Computed values

[r2SCAN+rVV10] C12H16O3 in P21, #4: average Bader charge of C = 0.14 e, average Bader charge of H = 0.12 e, average Bader charge of O = -1.20 e
[r²SCAN] Gd5Pb3 in P63/mcm, #193: N_5d(EF) of Gd in states/(eV·Gd atom) = 0.43, N_4f(EF) of Gd in states/(eV·Gd atom) = 0.004, N_6s(EF) of Pb in states/(eV·Pb atom) = 0.003, N_6p(EF) of Pb in states/(eV·Pb atom) = 0.056
[r2SCAN+U] CsRb2UBr6 in P21/c, #14: U spin moment magnitude (with SOC) = 2.68 μB, total spin moment (SOC included) = 2.90 μB per formula unit
[r2SCAN+rVV10] Hg2Tl2Se in R-3m, #166: V/N = 28.3 A^3/atom
[r²SCAN] Sr6ZnTc2O12 in C2/m, #12: heat of formation = -2.55 eV/atom
[r²SCAN] SrRu3Sn6 in Cmcm, #63: ωp = 2.43 eV, rms electron group velocity at EF = 3.68 ×10⁵ m/s, ρ·λ = 34.8 ×10⁻¹⁶ Ω m², lowest free-carrier plasma energy = 0.87 eV, largest principal plasma frequency = 3.27 eV, figure of merit ρλ along the optimal transport axis = 19.9 ×10⁻¹⁶ Ω m²
[r²SCAN] epsilon′-Mg54Ag17: N_4d(EF) of Ag in states/(eV·Ag atom) = 0.023
[r²SCAN] SbO2F in C2/c: electron effective mass in a direction tilted 9 degrees from the c axis = 0.42 m_0, mn* at 9° to the bc-plane normal = 0.61 m_0, me* along b = 0.62 m_0
[r²SCAN] Na3U2PuN6 in C2/m, #12: me* along b = 13 m_0, electron effective mass at 20° from c* = 19 m_0, conduction-band effective mass at 20° from the a axis = 34 m_0
[r²SCAN] CdMnPtO6 in P-31c, #163: closest Mn–O contact distance = 1.88 Å, closest Pt–O contact distance = 1.95 Å, closest Cd–O contact distance = 2.28 Å
[r2SCAN+U] FeTaO4 in Cmm2, #35: electron occupation of the 3d subshell per iron atom = 5.6, VBM-referenced center of mass of the occupied Fe 3d partial DOS = -5.81 eV, electron occupation of the 5d subshell per tantalum atom = 2.3, VBM-referenced center of mass of the occupied Ta 5d partial DOS = -4.14 eV, electron occupation of the 2p subshell per oxygen atom = 5.0, VBM-referenced center of mass of the occupied O 2p partial DOS = -2.82 eV
[r2SCAN+rVV10] C18H20Cd2N10O12 in P-1, #2: VB1–VB2 splitting = 0.05 eV